Computed values

amorphous-phase In₂O₃, O atom (bonded to 4 In; 3.51 Å from the defect) at interstitial H (charge -1; as H on metal; nearest metals In at 2.1 Å, In at 2.2 Å, In at 2.4 Å, In at 2.5 Å and In at 3.2 Å)
functional: r2SCAN
remark: not checked against measurements; a learned potential made the glass; usually not the lowest form at this charge; includes a lasting rearrangement of the glass; without the cell's charged background, about 0.2 eV higher per unit of positive charge; with the core hole its sign may differ
O 1s binding energy shift in the initial-state approximation, relative to the O mean in the pristine film: 0.00 eV
O 1s BE shift (initial state only, same atom, defective minus pristine): -0.24 eV

the reaction Ti(CH3)Cl3* → TiCl3* + CH3* on Al-terminated γ-TiAl(110) precovered with 3.7 CH3CH(CH2)CH3 per nm², 1.37 nm² cell
functional: rev-vdW-DF2
remark: the saddle has no imaginary mode on a rigid slab; the layer rearranges into a higher form than its reference, and a lower one may exist; may include a further rebuilding of the surface
TS Ti···C distance (bond cleavage): 3.62 Å
net QTAIM charge on the adsorbate in the transition state: -1.39 e
change in forward activation energy on including zero-point energy: -0.02 eV

reaction of WBr₅ with CH₃OH to form W(CH₃O)Br₄ and HBr in the gas phase
functional: ωB97M-V//ωB97X-D3(BJ)
remark: this method missed its lab check on transition metals' reaction enthalpies; strong spin-orbit coupling is left out
H(products) − H(reactants) at 298 K: -51.4 kJ/mol
free enthalpy of reaction ΔrG at 100 °C and 1 bar: -47.8 kJ/mol
free enthalpy of reaction ΔrG at 200 °C and 1 bar: -46.7 kJ/mol
free enthalpy of reaction ΔrG at 300 °C and 1 bar: -45.6 kJ/mol
free enthalpy of reaction ΔrG at 400 °C and 1 bar: -44.6 kJ/mol

Cl/O/W(110) (3.5 Cl nm⁻² adsorbed after ½ ML O in threefold hollows with 2×1 order), reaction HCl(g) → Cl(surface) + 1/2 H2(g), surface area of 1.13 nm² per cell
functional: rev-vdW-DF2//r²SCAN+rVV10
remark: r2SCAN+rVV10 missed its lab check
coverage-averaged reaction energy, 0 → this coverage: -1.51 eV

polar o-phase (Pca21) Hf₀.₅Zr₀.₅O₂ containing uncompensated O vacancies at a site concentration of 1.56%, (001)-oriented film at 0% epitaxial strain, biaxial, one Hf₁₆Zr₁₆O₆₃ special quasirandom structure, uniform switching through the t-phase
functional: LDA
remark: not checked against measurements
polarization switching barrier: 60.2 meV per formula unit
relative energy of the reversed state (initial state = 0, dopants not redistributed): -0.3 meV per formula unit
half of the polarisation reversal 2P_s along the c-axis: 57.7 μC/cm²

amorphous SiOCN with 11% H (modelled as Si40O40N18C10H14), reaction Si-O + HBr → Si-Br + H-O of one molecule with one Si-O bond, at one 1.61 Å bond picked as typical, with the attacked Si bonded to 2 O, 1 N and 1 C, and the leaving O to 2 Si at an angle of 152° to the bond
functional: rev-vdW-DF2 on r²SCAN+rVV10 geometries
remark: the same calculation in r2SCAN+rVV10 missed its lab check on reaction energies; the glass is a bond-switching model; the attacked bond doesn't fully break
energy change on reaction, starting from the free gas and the gas-free glass (negative when favoured): 1.41 eV

nickel monoaluminide (space group Pm-3m), scandium replacing nickel (ScNi)
functional: r2SCAN
Sc Bader charge: 1.27 e
local magnetic moment on Sc: 0 μB
defect relaxation volume: 14.2 Å^3
d_min(Sc-Al): 2.66 Å
d_min(Sc-Ni): 2.81 Å

Ni₂Al₃ (space group P-3m1), lanthanum diffusing by the vacancy mechanism, at a Ni lattice site with a paired Ni vacancy, rich limits bounded by the pure elements or by spontaneously forming vacancies, no competing compounds included
functional: optB86b-vdW on r²SCAN geometries
remark: the same calculation in r2SCAN missed its lab check; an upper bound; diffusion in real samples may be far faster
Ea for diffusion, equilibrium cv, Ni-rich: 3.83 eV
Ea for diffusion, equilibrium cv, Al-rich: 2.29 eV

the reaction Pt(MeCp)(CH3)2* → Pt(CH3)2* + (MeCp)* on Si-terminated PtSi(011) (axes b < a < c)
functional: rev-vdW-DF2
remark: this method missed its lab check
transition-state energy relative to the adsorbed reactant: 0.31 eV

Al₂O₃/In₀.₅Ga₀.₅As(001) with the substrate ending in a cation plane, O atom (bonded to 3 Al at 1.77 to 1.80 Å; 2.3 Å from the defect's centre; 2.7 Å into the amorphous Al2O3 from the interface) at an O vacancy (charge 0; 1.7 Å into the amorphous Al2O3 from the interface) in a stack
functional: r²SCAN ΔSCF on HSE06 geometries
remark: atoms' shifts narrowly missed their lab check; one small model of the interface; the alloy is an ordered stand-in; includes a wider rearrangement of the stack; its carriers may lie in a trap of the stack's own
O 1s BE shift (reference: mean peak position inside the amorphous Al₂O₃, defect absent): 0.86 eV

otherwise uncovered Si(001)-2×1 surface, one P atom buried just below the reacting site, reaction SiH2Cl* → SiH2* + Cl* (decomposition of an adsorbed fragment; the group's Cl moves to a surface Si atom that is three or more bonds from its site, and its Si atom bonds to a surface Si atom that is two bonds from its site) at the two atoms of one dimer (Si-SiH2Cl and Si-Cl), A = 2.36 nm² per surface cell
functional: rev-vdW-DF2//r²SCAN+rVV10
remark: r2SCAN+rVV10 missed its lab check on barriers; the reference surface relaxed to a lower form
activation barrier from the start of the path: 0.18 eV

trinickel silicide (space group Pm-3m), interstitial aluminum diffusion
functional: r2SCAN
remark: not checked against measurements; a lower, disordered structure isn't counted
in-plane migration barrier, (100) plane: 1.14 eV
activation energy for migration in three dimensions: 1.21 eV
dissolution energy of Al at the rate-limiting saddle point (reference: bulk aluminum): 4.15 eV

Ga-Zn-O in the amorphous phase (Ga:Zn at. ratio 1:5), O atom (bonded to 4 Zn at 1.90 to 2.10 Å), quenched, defect-free, sample ID 4
functional: r2SCAN
remark: such values missed their lab check; a learned potential made the glass
¹⁷O quadrupolar coupling constant C_Q: 2.63 MHz
asymmetry parameter of the nuclear quadrupole interaction: 0.31

α-cristobalite SiO₂(101) terminated by 4.9 non-geminal single silanol groups per nm², reaction Cr(CO)6 → Cr(CO)5* + CO (neutral ligand's displacement), A = 1.63 nm² per surface cell
functional: r²SCAN+rVV10
Bader partial charge of the reacting oxygen atom at the transition state: -1.45 e
Bader partial charge of the reacting chromium atom at the transition state: 1.28 e
Bader partial charge of the reacting carbon atom at the transition state: 1.18 e

reaction Ru(dmbd)(CO)3* → Ru(CH3C(CH)C(CH2)CH3)(CO)3* + H* on Ru(10-15) precovered with 1.2 dmbd per nm², 1.69 nm² cell, dmbd: 2,3-dimethylbutadiene
functional: harmonic transition-state theory on r²SCAN+rVV10//rev-vdW-DF2
remark: the same calculation in rev-vdW-DF2 missed its lab check on clean surfaces' barriers; may be too fast, as any rise to the separated fragments isn't counted
log₁₀ of the reaction probability per gas-surface collision at 300 °C, without blocking by the layer: 0.0

HfZrO4 (space group Pc), Ta on Hf's site, polar orthorhombic phase, Hf and Zr in alternate (001) planes, charge -1, spin 1, about C1 symmetry, nucleus: Zr with 7 O at 2.05 to 2.33 Å, 3.36 Å from the atom with the most spin
functional: PBEsol on HSE06 geometries
atomic spin population (Voronoi partitioning): 0.068 electrons

Al₆Re (space group Cmcm), pair made of nitrogen at an interstitial site and a missing rhenium atom (Nᵢ–V_Re)
functional: RPBE + defect scattering theory
remark: not checked against measurements; only the initial slope, as a whole at.% may add far less; another form has nearly the same energy
average residual resistivity per at.% over crystal directions, dilute limit: 151 μΩ cm per at.%

H₂O₂-mediated cleavage of the Ti–N bond in aqueous solution (O–O bond preserved, oxidised titanium nitride surface modelled as a TiF₃-NH₂ cluster), with 3 extra explicit water molecules and 1 M etchant, route where the new group first attaches to the metal
functional: LC-ωPBE-D3(BJ)/SMD//B3LYP-D4
remark: this method missed its lab check; the change with temperature is unreliable; the metal has fewer neighbors than in many solids, so may react far more easily than its film; the metal may hold too few waters; ωB97M-V's barriers on metals are below measured ones
base-10 logarithm of the per-bond Eyring rate in s⁻¹ at 80 °C and an etchant concentration of 1 mol L⁻¹: 6.3

HfO₂:Lu (Pca2₁, 6.25% cation-site substitution, 1.56% of O sites vacant for charge balance), uniform switching with polar-spacer interchange, (111) film, ε_biax = 0%, one quasirandom Hf₃₀Lu₂O₆₃ cell
functional: LDA
remark: the same calculation in r2SCAN+rVV10 missed its lab check; real films switch at far lower fields
intrinsic Ec from the steepest slope of the path (forward): 14.3 MV/cm
intrinsic coercive field from the maximum slope of the switching path, backward: 12.6 MV/cm

MoBr₄ on Al-precovered Mo(110) (14.3 Al/nm²), in-plane cell area 1.12 nm²
functional: optB88-vdW//rev-vdW-DF2
remark: the same calculation in rev-vdW-DF2 missed its lab check on clean surfaces; it may split as it lands
adsorption energy, with more negative values meaning stronger binding: -3.67 eV

In-N bond breaking by H2O in the water-solvated In(OH)₂(H₂O)-NHIn(OH)₂(H₂O) cluster model of InN, +3 explicit H2O, pure H2O, hydrolysis
functional: ωB97M-V/SMD//B3LYP-D4
remark: this method missed its lab check; the metal has fewer neighbors than in many solids, so may react far more easily than its film; the metal may hold too few waters; ωB97M-V's barriers on metals are below measured ones; forms with a further bridge, which can be much lower, were left out
gas-phase electronic energy term in the Gibbs free energy barrier ΔG‡ at 25 °C: 31.3 kJ/mol
continuum solvation contribution to the Gibbs energy of activation at 25 °C: 22.6 kJ/mol
ΔZPVE term in ΔG‡ (25 °C): -0.7 kJ/mol
thermal enthalpy term in the activation free energy at 25 °C: -3.4 kJ/mol
−TΔ‡S (25 °C): 6.5 kJ/mol

reconstructed hydroxylated tetragonal SrTiO₃(001) with SrO termination, μ2-OH bridging two Sr plus lattice OH, after adsorption of 3.3 HF/nm², removal of one surface atom as SrF2(g), surface area of 1.21 nm² per cell
functional: RPBE//r²SCAN+rVV10
remark: not checked against measurements; an upper bound
lowest removal energy found among the sites, with any ligands supplied by the surface: 2.87 eV

4H-carborundum (space group P6₃mc), pair made of a silicon-on-carbon antisite and oxygen at an interstitial site (Si_C–Oᵢ), 4H polytype, charge -1, spin 1/2, on the hexagonal site of C, about Cs symmetry, nucleus: C with 4 Si at 1.86 to 1.91 Å, 4.25 Å from the atom with the most spin
functional: DD-PBE0 on HSE06 geometries
remark: this charge is never the stable one
isotropic HFCC for ¹³C: 18.1 MHz
axial component b of the carbon-13 hyperfine tensor (A∥ = a + 2b): 1.69 MHz
atomic spin population (Voronoi partitioning): 0.018 electrons

orthorhombic Hf₀.₅Zr₀.₅O₂(100)/amorphous SiO₂ stack, O atom (bonded to 1 Si at 1.58 Å and 1 Hf at 2.07 Å with an angle of 97°; 4.7 Å from the defect's centre; 0.5 Å into the amorphous SiO2 from the interface) at an O vacancy (charge 0; 3.0 Å into the orthorhombic Hf0.5Zr0.5O2 from the interface) in a stack
functional: HSE06
remark: one small model of the interface; the alloy is an ordered stand-in
ground-state intrinsic atomic orbital (IAO) charge on the oxygen atom: -0.88 e